{"formula": "RbKZnGe", "sg": "Amm2", "xc": "HSE06", "electron effective mass [m_e]": 0.23}
{"formula": "monoclinic SiGeS4", "sg": "P2_1, #4", "xc": "HSE06+D3(BJ)", "electron effective mass [m_e]": 0.92}
{"formula": "Mg3BeC2", "sg": "Pn-3m", "xc": "r2SCAN", "electron effective mass [m_e]": 0.26}
{"formula": "monoclinic TiGeTe6", "sg": "C2/m, #12", "case": "2D form, number of layers: 1", "xc": "HSE06+D3(BJ)", "electron effective mass [m_e]": 0.13}
{"formula": "orthorhombic Lu4S3O4", "sg": "Amm2, #38", "xc": "r2SCAN", "electron effective mass [m_e]": 0.34}
{"formula": "trigonal Yb6O6SeS2", "sg": "P-31m, #162", "xc": "PBEsol", "electron effective mass [m_e]": 0.49}
{"formula": "trigonal RaMgSbH", "sg": "P3m1, #156", "xc": "SOGGA", "electron effective mass [m_e]": 0.24}
{"formula": "rhombohedral Pb2CdSnTe4", "sg": "R3m, #160", "xc": "HISS", "electron effective mass [m_e]": 0.14}
{"formula": "trigonal CsLiTeCl6", "sg": "P312, #149", "xc": "HSE03", "electron effective mass [m_e]": 1.83}
{"formula": "monoclinic Cd5SSe4", "sg": "Cm, #8", "xc": "PBEsol", "electron effective mass [m_e]": 0.06}
{"formula": "wolframite-type GaTaO4", "xc": "HISS+SOC", "electron effective mass [m_e]": 0.86}
{"formula": "orthorhombic FeOsIn6", "sg": "Pmn2_1, #31", "xc": "TM", "remark": "doubtful: the gap is so narrow that the bands may be inverted", "electron effective mass [m_e]": 0.73}